Relaxed structures from a DFT study of interstitial H at the Ga core of the Lomer edge dislocation in GaAs (F-43m)

They can include metastable forms and reference structures, such as a clean host or a free molecule. Learned potentials proposed many of the starting structures, and made any amorphous part.

The defect in the dipole's cell (As280Ga280H, net moment 1 μB), relaxed in r2SCAN:
561
Lattice="19.9079 -20.1493 -2.0116 19.9108 20.1493 1.9971 0 0 16.0337" pbc="T T T"
Ga 19.943 -18.001 -0.008
As 22.038 -16.56 -0.008
As 18.075 -16.5 -0.007
Ga 24.435 -12.285 -0.01
Ga 20.446 -12.244 -0.008
Ga 16.547 -12.144 -0.007
Ga 12.632 -11.982 -0.005
As 26.512 -10.89 -0.011
As 18.533 -10.753 -0.007
As 22.459 -10.81 -0.009
As 10.615 -10.675 -0.004
As 14.639 -10.68 -0.006
Ga 8.618 -6.693 -0.004
Ga 12.613 -6.693 -0.005
Ga 16.511 -6.567 -0.006
Ga 20.382 -6.478 -0.008
Ga 24.392 -6.469 -0.01
Ga 28.48 -6.387 -0.011
Ga 32.571 -6.387 -0.012
As 10.615 -5.395 -0.005
As 6.723 -5.228 -0.003
As 14.508 -5.228 -0.005
As 18.366 -5.04 -0.007
As 22.329 -5.028 -0.009
As 26.367 -4.977 -0.009
As 34.684 -4.977 -0.014
As 30.526 -4.867 -0.011
Ga 9.053 -1.354 -0.005
Ga 12.186 -1.357 -0.005
Ga 5.477 -0.824 -0.002
Ga 15.755 -0.824 -0.006
Ga 1.511 -0.743 -0.001
H 10.62 -0.706 -0.015
Ga 19.722 -0.744 -0.008
Ga 23.744 -0.698 -0.008
Ga 37.308 -0.697 -0.015
Ga 27.812 -0.625 -0.01
Ga 33.239 -0.624 -0.012
As 19.547 -19.401 1.996
Ga 18.296 -15.089 1.997
Ga 22.255 -15.138 1.996
As 20.331 -13.664 1.997
As 24.344 -13.737 1.995
As 16.474 -13.519 1.998
Ga 18.537 -9.361 1.997
Ga 22.465 -9.365 1.996
Ga 26.506 -9.399 1.993
Ga 10.615 -9.336 2
Ga 14.633 -9.338 2
As 8.603 -8.023 2.004
As 12.627 -8.023 2.003
As 16.581 -7.933 1.999
As 20.477 -7.901 1.997
As 24.472 -7.93 1.995
As 28.51 -7.884 1.993
Ga 10.616 -4.074 1.991
Ga 6.816 -3.874 2.003
Ga 14.417 -3.875 2.002
Ga 18.181 -3.631 1.999
Ga 22.145 -3.597 1.996
Ga 26.235 -3.52 1.995
Ga 34.817 -3.52 1.991
Ga 30.526 -3.369 1.993
As 5.104 -2.215 2.006
As 16.128 -2.215 2.003
As 20.061 -2.147 1.998
As 24.069 -2.118 1.997
As 36.983 -2.117 1.989
As 28.226 -2.018 1.994
As 32.825 -2.018 1.992
Ga 8.179 1.923 2.02
Ga 13.053 1.923 2.019
Ga 4.045 2.104 2.007
Ga 17.188 2.104 2.001
Ga 21.198 2.148 1.998
Ga 25.121 2.211 1.995
Ga 35.93 2.21 1.991
Ga 28.788 2.68 1.995
Ga 32.256 2.674 1.991
As 10.616 3.107 2
As 6.236 3.474 2.003
As 14.996 3.474 2
As 19.103 3.589 1.999
As 23.064 3.65 1.996
As 26.767 3.935 1.995
As 34.279 3.93 1.991
As 30.524 4.275 1.993
Ga 8.602 7.719 2.001
Ga 12.631 7.719 2
Ga 16.707 7.864 1.999
Ga 20.695 7.906 1.996
Ga 24.592 8.008 1.996
Ga 28.509 8.168 1.994
As 10.617 9.24 2
As 14.63 9.259 2
As 18.682 9.34 1.997
As 22.607 9.398 1.996
As 26.502 9.47 1.995
Ga 24.631 13.583 1.995
Ga 16.751 13.681 1.999
Ga 20.76 13.672 1.997
As 18.813 15.122 1.997
As 22.776 15.11 1.996
As 12.433 -2.551 2.056
As 8.798 -2.55 2.055
Ga 19.945 -18.001 4
As 22.04 -16.562 3.999
As 18.076 -16.501 4.001
Ga 24.434 -12.284 3.999
Ga 20.445 -12.243 4.001
Ga 16.547 -12.143 4.002
Ga 12.631 -11.981 4.004
As 26.512 -10.89 3.997
As 18.532 -10.752 4.002
As 22.458 -10.809 4
As 10.615 -10.674 4.006
As 14.639 -10.68 4.004
Ga 8.627 -6.68 4.006
Ga 12.605 -6.679 4.005
Ga 16.509 -6.566 4.003
Ga 20.381 -6.478 4.001
Ga 24.392 -6.469 3.999
Ga 28.48 -6.386 3.998
Ga 32.571 -6.387 3.997
As 10.615 -5.371 4.012
As 6.722 -5.226 4.01
As 14.509 -5.226 4.008
As 18.365 -5.04 4.004
As 22.329 -5.028 4
As 26.367 -4.977 4
As 34.684 -4.977 3.995
As 30.526 -4.868 3.997
Ga 9.4 -1.204 4.032
Ga 11.832 -1.204 4.033
Ga 5.533 -0.822 4.012
Ga 15.698 -0.822 4.008
Ga 1.528 -0.741 4.009
Ga 19.705 -0.741 4.002
Ga 23.739 -0.697 4.001
Ga 37.313 -0.697 3.994
Ga 27.811 -0.625 3.998
Ga 33.241 -0.624 3.996
As 7.732 0.534 4.011
As 13.499 0.534 4.009
As 3.667 0.699 4.009
As 17.564 0.7 4.002
As 21.594 0.748 4.002
As 25.62 0.83 4
As 35.432 0.829 3.995
As 29.277 1.343 3.999
As 31.764 1.337 3.996
Ga 10.617 4.638 4.009
Ga 6.402 4.917 4.008
Ga 14.831 4.916 4.006
Ga 18.886 5.012 4.004
Ga 22.844 5.062 4.001
Ga 26.677 5.306 3.999
Ga 34.371 5.302 3.996
Ga 30.525 5.574 3.997
As 8.582 6.212 4.005
As 12.65 6.212 4.004
As 16.796 6.412 4.004
As 20.809 6.486 4.001
As 24.663 6.634 4
As 28.516 6.837 3.998
As 32.535 6.836 3.997
Ga 10.617 10.746 4.005
Ga 14.636 10.75 4.004
Ga 18.677 10.784 4.002
Ga 22.604 10.791 4
Ga 26.508 10.812 4
As 16.67 12.22 4.003
As 20.664 12.249 4.001
As 24.56 12.217 4
As 12.632 12.265 4.004
Ga 22.962 16.519 4.002
Ga 18.998 16.552 4.002
As 21.082 18.002 4.002
As 19.549 -19.401 6.004
Ga 18.297 -15.089 6.006
Ga 22.256 -15.139 6.003
As 20.332 -13.665 6.005
As 24.345 -13.738 6.002
As 16.475 -13.519 6.006
Ga 18.535 -9.359 6.006
Ga 22.464 -9.364 6.004
Ga 26.506 -9.399 6.002
Ga 10.616 -9.332 6.009
Ga 14.63 -9.334 6.007
As 8.604 -8.017 6.011
As 12.626 -8.017 6.009
As 16.58 -7.932 6.008
As 20.477 -7.9 6.005
As 24.472 -7.929 6.003
As 28.51 -7.884 6.002
Ga 10.616 -4.027 6.011
Ga 6.837 -3.857 6.01
Ga 14.396 -3.857 6.009
Ga 18.174 -3.625 6.006
Ga 22.143 -3.596 6.004
Ga 26.234 -3.519 6.004
Ga 34.818 -3.519 5.999
Ga 30.526 -3.369 6.001
As 8.791 -2.511 6.011
As 12.441 -2.513 6.011
As 5.111 -2.213 6.013
As 16.121 -2.213 6.009
As 20.058 -2.146 6.006
As 24.067 -2.117 6.005
As 36.984 -2.117 5.998
As 28.226 -2.018 6.002
As 32.826 -2.018 6.001
Ga 8.181 1.919 6.016
Ga 13.051 1.92 6.013
Ga 4.049 2.103 6.013
Ga 17.183 2.103 6.007
Ga 21.196 2.149 6.006
Ga 25.119 2.211 6.004
Ga 35.931 2.21 5.999
Ga 28.788 2.679 6.003
Ga 32.256 2.674 6
As 10.616 3.107 6.01
As 6.238 3.47 6.01
As 14.995 3.47 6.007
As 19.101 3.587 6.007
As 23.063 3.649 6.005
As 26.767 3.935 6.003
As 34.279 3.93 6
As 30.524 4.275 6.002
Ga 8.602 7.719 6.01
Ga 12.632 7.719 6.009
Ga 16.707 7.865 6.008
Ga 20.696 7.907 6.005
Ga 24.593 8.008 6.005
Ga 28.51 8.169 6.003
As 10.617 9.24 6.009
As 14.63 9.259 6.008
As 18.682 9.34 6.006
As 22.608 9.399 6.005
As 26.502 9.47 6.005
Ga 24.634 13.585 6.004
Ga 16.751 13.681 6.007
Ga 20.761 13.672 6.006
As 18.813 15.122 6.007
As 22.777 15.11 6.006
Ga 19.945 -18.001 8.008
As 22.04 -16.562 8.007
As 18.076 -16.501 8.009
Ga 24.434 -12.284 8.006
Ga 20.445 -12.243 8.009
Ga 16.546 -12.143 8.01
Ga 12.631 -11.98 8.012
As 26.512 -10.89 8.006
As 18.532 -10.752 8.01
As 22.458 -10.81 8.008
As 10.615 -10.672 8.013
As 14.638 -10.679 8.011
Ga 8.63 -6.673 8.013
Ga 12.601 -6.673 8.012
Ga 16.503 -6.56 8.011
Ga 20.379 -6.476 8.009
Ga 24.391 -6.468 8.007
Ga 28.48 -6.386 8.006
Ga 32.572 -6.387 8.005
As 10.615 -5.363 8.012
As 6.726 -5.22 8.013
As 14.505 -5.22 8.012
As 18.363 -5.038 8.01
As 22.328 -5.028 8.008
As 26.367 -4.977 8.008
As 34.684 -4.977 8.003
As 30.526 -4.867 8.005
Ga 9.399 -1.228 8.012
Ga 11.834 -1.229 8.012
Ga 5.543 -0.817 8.015
Ga 15.688 -0.817 8.011
Ga 1.531 -0.74 8.016
Ga 19.701 -0.74 8.009
Ga 23.738 -0.697 8.009
Ga 37.315 -0.697 8.002
Ga 27.81 -0.625 8.006
Ga 33.242 -0.624 8.005
As 7.744 0.531 8.014
As 13.487 0.53 8.011
As 3.671 0.699 8.016
As 17.561 0.699 8.009
As 21.592 0.748 8.01
As 25.62 0.83 8.008
As 35.432 0.829 8.003
As 29.277 1.342 8.007
As 31.764 1.337 8.004
Ga 10.617 4.638 8.013
Ga 6.403 4.914 8.014
Ga 14.83 4.914 8.011
Ga 18.885 5.01 8.011
Ga 22.843 5.061 8.009
Ga 26.677 5.306 8.008
Ga 34.371 5.302 8.004
Ga 30.525 5.574 8.006
As 8.582 6.212 8.013
As 12.651 6.212 8.012
As 16.795 6.411 8.012
As 20.808 6.485 8.009
As 24.663 6.633 8.008
As 28.516 6.837 8.007
As 32.535 6.836 8.005
Ga 10.617 10.746 8.013
Ga 14.637 10.75 8.012
Ga 18.678 10.785 8.01
Ga 22.606 10.793 8.009
Ga 26.511 10.816 8.008
As 16.67 12.22 8.011
As 20.664 12.25 8.01
As 24.562 12.219 8.009
As 12.632 12.265 8.013
Ga 22.969 16.524 8.009
Ga 19 16.554 8.01
As 21.085 18.003 8.01
As 19.547 -19.401 10.012
Ga 18.296 -15.089 10.013
Ga 22.255 -15.138 10.01
As 20.331 -13.664 10.013
As 24.345 -13.737 10.01
As 16.475 -13.519 10.014
Ga 18.535 -9.359 10.013
Ga 22.464 -9.365 10.012
Ga 26.506 -9.399 10.01
Ga 10.615 -9.332 10.017
Ga 14.63 -9.334 10.015
As 8.604 -8.017 10.016
As 12.626 -8.017 10.014
As 16.58 -7.932 10.013
As 20.477 -7.901 10.012
As 24.472 -7.93 10.011
As 28.51 -7.884 10.01
Ga 10.616 -4.027 10.013
Ga 6.837 -3.857 10.017
Ga 14.396 -3.857 10.015
Ga 18.174 -3.625 10.013
Ga 22.143 -3.596 10.012
Ga 26.234 -3.519 10.012
Ga 34.818 -3.519 10.007
Ga 30.526 -3.369 10.009
As 8.791 -2.511 10.013
As 12.441 -2.513 10.013
As 5.111 -2.213 10.016
As 16.121 -2.213 10.012
As 20.058 -2.146 10.013
As 24.067 -2.117 10.013
As 36.984 -2.117 10.006
As 28.226 -2.018 10.01
As 32.826 -2.018 10.009
Ga 8.181 1.919 10.012
Ga 13.051 1.919 10.01
Ga 4.05 2.103 10.018
Ga 17.183 2.103 10.012
Ga 21.196 2.148 10.014
Ga 25.119 2.211 10.012
Ga 35.931 2.21 10.007
Ga 28.788 2.679 10.011
Ga 32.256 2.674 10.008
As 10.616 3.107 10.016
As 6.238 3.47 10.018
As 14.994 3.47 10.015
As 19.1 3.587 10.015
As 23.063 3.649 10.013
As 26.767 3.935 10.012
As 34.279 3.93 10.008
As 30.524 4.275 10.01
Ga 8.602 7.719 10.017
Ga 12.632 7.719 10.016
Ga 16.707 7.865 10.015
Ga 20.696 7.907 10.013
Ga 24.593 8.009 10.012
Ga 28.51 8.17 10.01
As 10.617 9.24 10.017
As 14.63 9.259 10.017
As 18.682 9.34 10.014
As 22.608 9.399 10.012
As 26.502 9.471 10.011
Ga 24.639 13.59 10.012
Ga 16.752 13.681 10.015
Ga 20.763 13.674 10.014
As 18.815 15.122 10.014
As 22.779 15.112 10.013
Ga 19.943 -18.001 12.016
As 22.038 -16.56 12.014
As 18.075 -16.5 12.018
Ga 24.434 -12.285 12.015
Ga 20.446 -12.244 12.017
Ga 16.547 -12.144 12.018
Ga 12.631 -11.981 12.02
As 26.512 -10.89 12.014
As 18.533 -10.753 12.018
As 22.459 -10.81 12.016
As 10.615 -10.674 12.02
As 14.639 -10.68 12.018
Ga 8.627 -6.68 12.02
Ga 12.605 -6.679 12.019
Ga 16.509 -6.566 12.018
Ga 20.382 -6.478 12.016
Ga 24.392 -6.469 12.015
Ga 28.48 -6.386 12.014
Ga 32.571 -6.387 12.013
As 10.615 -5.371 12.012
As 6.722 -5.226 12.017
As 14.51 -5.226 12.015
As 18.365 -5.04 12.016
As 22.329 -5.028 12.016
As 26.367 -4.977 12.016
As 34.684 -4.977 12.011
As 30.526 -4.868 12.014
Ga 9.4 -1.204 11.992
Ga 11.832 -1.205 11.991
Ga 5.533 -0.822 12.018
Ga 15.698 -0.822 12.013
Ga 1.528 -0.741 12.023
Ga 19.705 -0.741 12.017
Ga 23.739 -0.697 12.017
Ga 37.313 -0.697 12.01
Ga 27.811 -0.625 12.015
Ga 33.241 -0.624 12.013
As 7.732 0.534 12.017
As 13.499 0.533 12.014
As 3.667 0.699 12.023
As 17.564 0.7 12.017
As 21.594 0.748 12.018
As 25.62 0.83 12.016
As 35.432 0.829 12.011
As 29.277 1.342 12.016
As 31.764 1.337 12.012
Ga 10.617 4.638 12.017
Ga 6.402 4.916 12.02
Ga 14.831 4.916 12.017
Ga 18.886 5.012 12.018
Ga 22.844 5.062 12.016
Ga 26.678 5.306 12.016
Ga 34.371 5.302 12.012
Ga 30.525 5.574 12.014
As 8.582 6.212 12.021
As 12.65 6.212 12.02
As 16.796 6.412 12.019
As 20.809 6.486 12.017
As 24.663 6.634 12.016
As 28.516 6.837 12.014
As 32.535 6.836 12.013
Ga 10.617 10.746 12.021
Ga 14.637 10.75 12.02
Ga 18.677 10.785 12.018
Ga 22.606 10.792 12.016
Ga 26.511 10.816 12.015
As 16.67 12.22 12.019
As 20.664 12.25 12.017
As 24.561 12.219 12.014
As 12.632 12.265 12.021
Ga 22.968 16.524 12.016
Ga 19 16.554 12.018
As 21.085 18.003 12.017
As 19.537 -19.399 14.021
Ga 18.297 -15.089 14.022
Ga 22.256 -15.139 14.02
As 20.332 -13.665 14.021
As 24.345 -13.738 14.019
As 16.475 -13.519 14.022
Ga 18.537 -9.361 14.022
Ga 22.465 -9.365 14.021
Ga 26.506 -9.399 14.018
Ga 10.615 -9.336 14.025
Ga 14.633 -9.338 14.022
As 8.603 -8.023 14.022
As 12.628 -8.023 14.021
As 16.581 -7.933 14.023
As 20.477 -7.901 14.021
As 24.472 -7.93 14.02
As 28.51 -7.884 14.018
Ga 10.615 -4.073 14.033
Ga 6.815 -3.874 14.023
Ga 14.418 -3.875 14.022
Ga 18.181 -3.631 14.02
Ga 22.145 -3.597 14.02
Ga 26.235 -3.52 14.02
Ga 34.817 -3.52 14.016
Ga 30.526 -3.369 14.018
As 12.434 -2.551 13.968
As 8.797 -2.55 13.969
As 5.103 -2.215 14.023
As 16.128 -2.215 14.018
As 20.061 -2.148 14.02
As 24.069 -2.118 14.021
As 36.982 -2.117 14.014
As 28.226 -2.018 14.019
As 32.825 -2.018 14.017
Ga 8.18 1.923 14.007
Ga 13.053 1.923 14.004
Ga 4.045 2.104 14.024
Ga 17.187 2.104 14.018
Ga 21.198 2.148 14.022
Ga 25.12 2.211 14.02
Ga 35.93 2.21 14.015
Ga 28.788 2.68 14.02
Ga 32.256 2.674 14.016
As 10.616 3.107 14.025
As 6.236 3.474 14.025
As 14.996 3.473 14.022
As 19.103 3.589 14.022
As 23.064 3.65 14.021
As 26.767 3.935 14.02
As 34.279 3.93 14.016
As 30.524 4.275 14.018
Ga 8.602 7.719 14.025
Ga 12.631 7.719 14.024
Ga 16.707 7.864 14.024
Ga 20.696 7.906 14.021
Ga 24.592 8.008 14.02
Ga 28.51 8.169 14.018
As 10.617 9.24 14.025
As 14.63 9.259 14.025
As 18.682 9.34 14.022
As 22.607 9.399 14.02
As 26.502 9.47 14.018
Ga 24.634 13.584 14.019
Ga 16.751 13.681 14.023
Ga 20.76 13.672 14.021
As 18.813 15.122 14.022
As 22.776 15.11 14.019
As 7.657 0.578 16.03
As 13.576 0.578 16.028
As 3.636 0.711 16.033
As 17.597 0.711 16.026
As 21.604 0.75 16.026
As 25.624 0.831 16.025
As 35.428 0.83 16.02
As 29.277 1.343 16.024
As 31.764 1.337 16.021
Ga 10.617 4.639 16.03
Ga 6.404 4.916 16.031
Ga 14.829 4.916 16.028
Ga 18.885 5.011 16.027
Ga 22.843 5.061 16.025
Ga 26.677 5.306 16.024
Ga 34.371 5.302 16.02
Ga 30.525 5.574 16.022
As 8.583 6.213 16.03
As 12.65 6.213 16.029
As 16.795 6.411 16.028
As 20.809 6.485 16.026
As 24.663 6.634 16.024
As 28.516 6.837 16.023
As 32.535 6.836 16.021
Ga 10.617 10.746 16.029
Ga 14.636 10.75 16.029
Ga 18.677 10.784 16.027
Ga 22.604 10.791 16.025
Ga 26.508 10.812 16.023
As 16.67 12.22 16.028
As 20.664 12.249 16.026
As 24.56 12.217 16.023
As 12.632 12.265 16.029
Ga 22.962 16.519 16.023
Ga 18.998 16.552 16.026
As 21.081 18.002 16.024
